amorphous InGaZnO4 quenched at 3 K/ps, In atom (neighbours O at 2.13, 2.13, 2.22 and 2.28 Å; H at 1.77 Å; nearest metal Zn at 3.19 Å; 1.77 Å from the defect) at an O vacancy holding one H (charge -1; as H on metal; the missing O was bonded to 1 In, 1 Ga and 2 Zn; nearest metals Ga at 1.7 Å, Zn at 1.9 Å, In at 2.4 Å, Zn at 2.5 Å and Ga at 3.5 Å) / HSE06 ΔSCF on r2SCAN geometries (remark: not checked against measurements; a learned potential made the glass; it may ionize in a larger cell; metals trap two of the electrons, and in HSE06 such forms are almost never as stable as charge +1; without the cell's charged background, about 0.2 eV higher per unit of positive charge) / In 3d core-level binding energy shift relative to the In average in the defect-free film -0.24 eV
Cu_6 on the (101) surface of α-cristobalite SiO2 bearing 4.9 F atoms per nm², unreacted with the surface / DFT-PBEsol (remark: the same calculation in r2SCAN+rVV10 missed its lab check) / energy of the heaped or upright form less the flat-lying form -0.21 eV
cubic SrTiO3, iron dopant on a strontium site (Fe_Sr) / DD-RSH-CAM (remark: this method missed its lab check on levels) / ZPL position for hole capture by a center of charge 0 2.84 eV / lattice relaxation energy for hole capture by the 0 charge state 1.37 eV / average phonon energy for hole capture in charge state 0 60 meV / Huang–Rhys factor (lower bound) for hole capture in the 0 charge state 22.8 / classical nonradiative hole-trapping barrier (defect charge 0 before capture) 0.40 eV / Eem (radiative h⁺ capture, initial charge 0) 1.47 eV
non-crystalline In–Ga–Zn oxide with [In]:[Ga]:[Zn] = 1:3:2, Ga atom (with a share of the trapped electrons; neighbours O at 1.83, 1.86 and 1.92 Å; nearest metal Ga at 2.40 Å; 1.61 Å from the defect) at an O vacancy holding one H (charge -1; as H on metal; the missing O was bonded to 3 Ga; nearest metals Ga at 1.6 Å, Ga at 1.8 Å, Ga at 2.1 Å, Ga at 3.4 Å and Ga at 3.6 Å) / LAK ΔSCF on r2SCAN geometries (remark: not checked against measurements; a learned potential made the glass; metals trap two of the electrons, and in HSE06 such forms are almost never as stable as charge +1; without the cell's charged background, about 0.2 eV higher per unit of positive charge) / Ga 2p core-level binding energy shift relative to the Ga average in the defect-free film -1.03 eV